Computed values

DFT-LDA run on Ga1 In1 O3 (No. 148), (0001) surface, 9.4 Å thick film finished: CBM depth below vacuum = 4.83 eV